First-principles data

1. bulk solid phase of CoCl2 in R-3m, etch reaction CoCl2(s) + N2H4(g) → CoCl2(N2H4)(g): r²SCAN+rVV10 overall reaction energy per atom removed 0.97 eV
2. reaction Ir(EtCp)(cod)* → Ir(cyclo[CCH2CH2CHCHCH2CH2CH])(EtCp)* + H* on Ir(211) precovered with 1.1 (EtCp) per nm², 1.82 nm² cell, cod: 1,5-cyclooctadiene: optB88-vdW//rev-vdW-DF2 (remark: the same calculation in rev-vdW-DF2 missed its lab check on clean surfaces' barriers; the barrier may be far too high, as the path may not begin at the reactant's lowest pose; the layer rearranges into a higher form than its reference, and a lower one may exist; the search may have missed a lower arrangement of the layer; the clean surface was searched harder than the layer) energy of the transition state less that on the clean surface, both relative to the gas 1.15 eV
3. α-quartz SiO2(10-10) with 7.6 vicinal silanols per 100 Å², etch step (*O)SiF3 + HF(g) + HF(g) → *OH + HF(g) + SiF4(g) (HF breaking the last Si-O back bond, with a second HF as the proton's relay; once the site has reacted with 2 HF), 1.31 nm² surface cell: HSE06-D3(BJ)//r²SCAN+rVV10 with a CCSD(T) cluster correction (remark: not checked against measurements) co-adsorption energy of both molecules before reaction (negative if bound) -1.05 eV, reaction energy (from the separated reactants to the separated products) -0.21 eV, reaction energy (from the separated reactants to the adsorbed products, before desorption) -0.70 eV, desorption energy of both gaseous products 0.49 eV
4. Co in P6_3/mmc, relaxed [0001] tensile loading at a fixed hydrostatic pressure of 4 GPa, with the pressurized crystal as the stress and strain reference: PBEsol distance between the Co-Co neighbours that the load stretches most (at 0% tensile strain) 2.427 Å, distance between the Co-Co neighbours that the load stretches most (at 1% tensile strain) 2.441 Å, distance between the Co-Co neighbours that the load stretches most (at 2.5% tensile strain) 2.463 Å, distance between the Co-Co neighbours that the load stretches most (at 5% tensile strain) 2.500 Å, distance between the Co-Co neighbours that the load stretches most (at 7.5% tensile strain) 2.538 Å, distance between the Co-Co neighbours that the load stretches most (at 10% tensile strain) 2.577 Å
5. ZrSiO4 in I4_1/amd, (P_Si–N_O) defect complex, charge -1, spin 1/2, about C1 symmetry, nucleus: O with 1 Si at 1.61 Å and 2 Zr at 2.19 to 2.20 Å, 2.2 Å from the atom with the most spin: DD-PBE0 on HSE06 geometries (remark: this charge is never the stable one; the sign means little, as η is near 1) quadrupole coupling eQVzz/h of ¹⁷O -2.74 MHz
6. reaction Rh(acac)(cod)* → Rh(cyclo[CH2CH2CHCHCH2CHCHCH])(acac)* + H* on Rh(111) precovered with 11.4 Al per nm², 1.57 nm² cell, acac: acetylacetonate, cod: 1,5-cyclooctadiene: r²SCAN+rVV10//rev-vdW-DF2 (remark: the same calculation in rev-vdW-DF2 missed its lab check on clean surfaces' barriers; a bond is so stretched that an adsorbate may be little more than its pieces; the layer has a lower arrangement that the search missed; the search may have missed a lower arrangement of the layer; the slab's lower magnetic state isn't used) activation barrier from the adsorbed reactant 1.44 eV
7. reaction Ru(CH2CHCHCH2)(PhEt)* → Ru(cyclo[C(CHCH3)CHCHCHCHCH])(CH2CHCHCH2)* + H* on Ru(0001) precovered with 7.5 NH per nm², 1.59 nm² cell, PhEt: ethylbenzene: r²SCAN+rVV10//rev-vdW-DF2 (remark: the same calculation in rev-vdW-DF2 missed its lab check on clean surfaces' barriers; an adsorbate's ring lies on the surface, and has nearly left its metal; the layer has a lower arrangement that the search missed) activation barrier from the adsorbed reactant 0.54 eV
8. amorphous ternary oxide containing indium and zinc in a mole ratio of 1 to 3, O atom (bonded to 4 Zn; 3.40 Å from the defect) at an O vacancy (charge +2; the missing O was bonded to 4 Zn; nearest metals Zn at 1.9 Å, Zn at 2.1 Å, Zn at 2.4 Å, Zn at 2.9 Å and Zn at 2.9 Å): HSE06 on r²SCAN geometries (remark: such values missed their lab check; a learned potential made the glass) quadrupole coupling C_Q of ¹⁷O 1.91 MHz
9. a-ZrO2, reaction Zr-O + CH3OH → Zr-OCH3 + H-O of one molecule with one Zr-O bond, one bond picked for a low TS: Zr–O = 2.02 Å, attacked Zr CN 6 (O), leaving O CN 3 (Zr), angles to bond 130° and 132°, before the molecule approaches: r²SCAN+rVV10 (remark: a learned potential made the glass) Bader charge of the attacked Zr 2.64 e, Bader charge of the leaving O -1.32 e
10. TaSi2 in P6222, Sb on Ta's site: r2SCAN Bader charge of Sb 0.22 e, magnetic moment of Sb 0 μB, relaxation volume 11.8 Å³, shortest Sb-Si distance 2.69 Å, shortest Sb-Ta distance 3.23 Å
11. Pt in Fm-3m, bound vacancy–bromine pair, nearest neighbors of Br: 12 Pt: RPBE on rescaled r²SCAN geometries (remark: not checked against measurements; run without spin, though r2SCAN would give the crystal moments; the small cell strains the interstitial, raising its energy) binding energy of interstitial Br to the vacancy (positive if they attract, without zero-point energy) 4.16 eV, binding energy of interstitial Br to the vacancy (positive if they attract, with zero-point energy from r2SCAN) 4.20 eV
12. Ge-doped polar orthorhombic Hf0.75Zr0.25O2 (Pca2₁) with Ge on 6.25% of cation sites, fully relaxed, one Hf23Zr7Ge2O64 SQS, lowest unconstrained polarization switching pathway found for 32 f.u.: r2SCAN (remark: not checked against measurements) switching barrier 27.8 meV per formula unit
13. reaction TiCpCl3(g) + SiCl4(g) + 4 H2(g) → TiSi(s) + CpH(g) + 7 HCl(g): optB88-vdW//rev-vdW-DF2 (remark: this method missed its lab check, putting depositions too far uphill) electronic reaction energy 6.74 eV, reaction free energy with each gas at 1 bar (200 °C) 5.23 eV, reaction free energy with each gas at 1 bar (300 °C) 4.90 eV, reaction free energy with each gas at 1 bar (400 °C) 4.59 eV
14. missing O atom with S added, near the boundary of amorphous Al2O3 on amorphous InGaZnO4, distance from interface 1 into the amorphous Al2O3: 5.1 Å: r2SCAN (remark: one site in one model; a metastable level in HSE06; the glass itself may hold the carrier; the passivant doesn't stay bonded at the defect; the defect moves or rebonds away from this site; an unsure charge correction; the same calculation in HSE06 missed its lab check) transition level above valence band of amorphous InGaZnO4 (+6/+5) 1.24 eV
15. monoclinic Ga2O3, Fe_i center, q = +3, 5 unpaired spins: r2SCAN on-site force constant of Fe (softest direction) 16.3 eV/Å², on-site force constant of Fe (intermediate direction) 19.6 eV/Å², on-site force constant of Fe (stiffest direction) 24.8 eV/Å²
16. Ti3SiC2 in P63/mmc, Zn migration by the vacancy mechanism, on Si's site, paired with a vacancy of Si: r2SCAN (remark: this method missed its lab check) activation energy of diffusion at a fixed vacancy concentration 0.84 eV
17. adsorbate-free W(110), one impact of a neutral 75 eV Ar atom, polar angle 0°, aim offset 0.1 Å from the middle of the largest open gap between the top atoms, incoming line 1.57 Å from W (top) and 1.73 Å from W (top), 0 K substrate: PBEsol on r²SCAN geometries (remark: not checked against measurements; an atom ended towards the impact's periodic image; a longer run might end differently; one trajectory, not a mean) lasting energy change (of the relaxed slab and whatever left it, at rest, over the untouched slab and the free projectile) 3.46 eV
18. amorphous ternary oxide containing indium and zinc in a mole ratio of 5 to 1, In atom (bonded to 6 O at 2.16 to 2.32 Å), pristine structure from quench run 7: r2SCAN (remark: such values missed their lab check, which had only other elements; a learned potential made the glass) quadrupole coupling C_Q of ¹¹⁵In -134 MHz, field-gradient asymmetry η 0.34
19. Cl diffusion along the coincidence interface of Ru(0001) with Si-terminated 3C-SiC(111), 4:3 lattice match, 30° rotation, strains of 1.4% and 1.4% in SiC: r2SCAN (remark: this method missed its lab check; an idealized interface) activation energy including any defect formation (along [2-1-10]) 3.13 eV, activation energy including any defect formation (along [01-10]) 3.13 eV, activation energy in the easiest direction minus the bulk's -0.87 eV, activation energy in the easiest direction minus the bulk's, plus the segregation energy -2.88 eV
20. dissociation of adsorbed CH3CH into adsorbed CH3 and CH on the Al-terminated Ni2Al3(10-11) surface: optB88-vdW//rev-vdW-DF2 (remark: the same calculation in rev-vdW-DF2 missed its lab check) activation barrier from the adsorbed reactant 1.55 eV
21. reaction Ti(CH3CH(CH3)O)4* → Ti(CH3CH(CH3)O)3(CH3C(CH3)O)* + H* on Si-terminated C54-TiSi2(111) precovered with 8.8 Si per nm², surface cell area 1.82 nm²: harmonic transition-state theory on RPBE//rev-vdW-DF2 (remark: the barrier may be too high, as the path starts above the reactants' lowest state; the search may have missed a lower arrangement of the layer; may be too fast, as any rise to the separated fragments isn't counted) log10 of the reaction probability per collision from the gas (300 °C) -23.0
22. cyclo[C(CH2CH3)(SiCl3)CHCHCHCH](ads) → cyclo[C(CH2CH3)(SiCl2)CHCHCHCH](ads) + Cl(ads) on Ni/Si-terminated NiSi(010), axes ordered b < a < c: harmonic transition-state theory on rev-vdW-DF2 (remark: this method missed its lab check on barriers) log10 of the forward rate constant in s⁻¹ (200 °C) -1.1, log10 of the forward rate constant in s⁻¹ (300 °C) 1.4, log10 of the forward rate constant in s⁻¹ (400 °C) 3.1, log10 of the backward rate constant in s⁻¹ (300 °C, per site at unit coverages) -9.8, log10 of the reaction probability per collision from the gas (300 °C) -0.4
23. gas-phase protolysis Ni(EtCp)2 + HI → Ni(EtCp)I + EtCpH, EtCpH: 1-ethylcyclopentadiene: transition-state theory with Eckart tunneling on ωB97M-V//ωB97X-D3(BJ) (remark: this method missed its lab check on rates) log10 of the reaction probability per collision (100 °C, high-pressure limit) -12.3, log10 of the reaction probability per collision (200 °C, high-pressure limit) -10.7, log10 of the reaction probability per collision (300 °C, high-pressure limit) -9.7, log10 of the reaction probability per collision (400 °C, high-pressure limit) -8.9
24. HfZrO4 in Pc, (W_Hf–Ga_Hf) defect complex, polar orthorhombic phase, Hf and Zr in alternate (001) planes, charge -1, spin 1, about C1 symmetry, nucleus: Ga with 5 O at 1.94 to 2.09 Å, part of the defect, 3.65 Å from the atom with the most spin: HSE06 quadrupole coupling eQVzz/h of ⁶⁹Ga 9.07 MHz, field-gradient asymmetry η 0.51, net spin on the atom (in its Voronoi cell) 0.006 electrons, net s spin on the atom (in its PAW sphere) 0.003 electrons, net p spin on the atom (in its PAW sphere) 0.002 electrons